Compound; System; Method; Remark; Result
amorphous SiO2 network averaging 1/6 OH group per Si atom (model stoichiometry Si36O75H6); reaction Si-OH + HBr → Si-Br + H2O of one molecule with one Si-OH bond, single typical site, bond length 1.61 Å, target Si coordination: 4 O, leaving O coordination: 1 H and 1 Si, angle to the bond at O: 125°; r2SCAN+rVV10; the glass is a bond-switching model; "calculated supercell bandgap at the Γ point prior to insertion of the molecule 6.03 eV; calculated reactant-state energy gap of the cell at the Gamma point (molecule alongside) 5.33 eV; calculated Eg(Γ) of the product cell 5.94 eV"
non-crystalline HfAl2O5; reaction Hf-O + HBr → Hf-Br + H-O of one molecule with one Hf-O bond, for one 2.07 Å Hf–O linkage taken as typical, its attacked Hf having 7 bonds to O and its outgoing O having 1 to Al and 2 to Hf, at 109° and 114° to the linkage; r2SCAN+rVV10; "a learned potential made the glass; the molecule splits at another bond first; the attacked bond doesn't fully break"; calculated Eg(Γ) of the product cell 3.94 eV
non-crystalline TiO2; reaction Ti-O + H2S → Ti-SH + H-O of one molecule with one Ti-O bond, one site selected for a low-lying transition state and product, d(Ti–O) = 2.08 Å, ∠Ti–O–Ti = 143°, attacked Ti with 5 O neighbors, leaving O with 2 Ti; PBE0-D3(BJ) on r2SCAN+rVV10 geometries; "a learned potential made the glass; the attacked bond doesn't fully break"; "calculated gamma-point energy gap of the simulation cell at the TS geometry 3.96 eV; calculated Eg(Γ) of the product cell 3.84 eV"
silicon-rich hydrogenated amorphous silicon nitride (SiN:H) with 13% H (modelled as Si52N56H16); reaction Si-Si + HCl → Si-Cl + H-Si of one molecule with one Si-Si bond, at one 2.43 Å bond picked for a low transition state, with the attacked Si bonded to 3 N and 1 Si, and the leaving Si to 1 H, 2 N and 1 Si at angles of 106°, 110° and 117° to the bond; PBE0-D3(BJ) on r2SCAN+rVV10 geometries; "the glass is a bond-switching model; the attacked bond doesn't fully break"; calculated Eg(Γ) of the product cell 4.21 eV
amorphous Si46N32C26H28 (SiCN:H, [H] = 21 at.%); reaction Si-H + H2 → Si-H + H2 of one molecule with one Si-H bond, at a representative 1.49 Å Si–H bond, with the attacked Si coordinated by 1 H, 2 N and 1 C, and the leaving H by 1 Si; PBE0-D3(BJ) on r2SCAN+rVV10 geometries; "the glass is a bond-switching model; this glass's gap and easiest reactions may be those of defects"; "calculated supercell bandgap at the Γ point prior to insertion of the molecule 3.19 eV; calculated reactant-state energy gap of the cell at the Gamma point (molecule alongside) 3.19 eV; calculated gamma-point energy gap of the simulation cell at the TS geometry 3.19 eV; calculated Eg(Γ) of the product cell 3.19 eV"
non-crystalline HfSiO4; reaction Hf-O + CH3OH → Hf-OCH3 + H-O of one molecule with one Hf-O bond, for one 2.19 Å Hf–O linkage taken as typical, its attacked Hf having 7 bonds to O and its outgoing O having 1 to Si and 2 to Hf, at 87° and 136° to the linkage; PBE0-D3(BJ) on r2SCAN+rVV10 geometries; a learned potential made the glass; "calculated supercell bandgap at the Γ point prior to insertion of the molecule 6.72 eV; calculated reactant-state energy gap of the cell at the Gamma point (molecule alongside) 6.81 eV"
non-crystalline La2Hf2O7; reaction La-O + HF → La-F + H-O of one molecule with one La-O bond, one reaction site selected for a low transition state, bond length 2.39 Å, 8 O on the attacked La, 1 Hf and 2 La on the leaving O, angles to that bond at O of 100° and 115°; PBE0-D3(BJ) on r2SCAN+rVV10 geometries; "a learned potential made the glass; the molecule falls apart with no barrier; the attacked bond doesn't fully break"; calculated Eg(Γ) of the product cell 5.85 eV
non-crystalline Hf2Si2O5N2; reaction Si-O + HCl → Si-Cl + H-O of one molecule with one Si-O bond, for one 1.61 Å Si–O bond selected for low transition-state energy, attacked Si coordinated by 3 O and 1 N, leaving O by 2 Si, Si–O–Si angle 176°; PBE0-D3(BJ) on r2SCAN+rVV10 geometries; "a learned potential made the glass; the attacked bond doesn't fully break"; calculated Eg(Γ) of the product cell 5.00 eV
amorphous LaAlO3; reaction Al-O + CH3OH → Al-OCH3 + H-O of one molecule with one Al-O bond, at one 1.72 Å bond picked for a low transition state, with the attacked Al bonded to 4 O, and the leaving O to 1 Al and 2 La at angles of 103° and 143° to the bond; PBE0-D3(BJ) on r2SCAN+rVV10 geometries; a learned potential made the glass; "calculated supercell bandgap at the Γ point prior to insertion of the molecule 6.04 eV; calculated reactant-state energy gap of the cell at the Gamma point (molecule alongside) 6.08 eV"
non-crystalline La2Si2O7; reaction La-O + CH3OH → La-OCH3 + H-O of one molecule with one La-O bond, one reaction site selected for a low transition state, bond length 2.36 Å, 6 O on the attacked La, 1 Si and 2 La on the leaving O, angles to that bond at O of 101° and 165°; r2SCAN+rVV10; a learned potential made the glass; "calculated supercell bandgap at the Γ point prior to insertion of the molecule 4.59 eV; calculated reactant-state energy gap of the cell at the Gamma point (molecule alongside) 4.67 eV; calculated gamma-point energy gap of the simulation cell at the TS geometry 4.67 eV; calculated Eg(Γ) of the product cell 4.69 eV"
a-SiOₓ (x = 1.75, Si40O70 model); reaction Si-O + H2 → Si-H + H-O of one molecule with one Si-O bond, for a single 1.65 Å bond selected for its low transition-state energy, attacked Si coordinated by 3 O and 1 Si, leaving O by 2 Si, Si–O–Si angle 135°; PBE0-D3(BJ) on r2SCAN+rVV10 geometries; the glass is a bond-switching model; "calculated supercell bandgap at the Γ point prior to insertion of the molecule 6.54 eV; calculated reactant-state energy gap of the cell at the Gamma point (molecule alongside) 6.56 eV; calculated gamma-point energy gap of the simulation cell at the TS geometry 6.49 eV; calculated Eg(Γ) of the product cell 6.60 eV"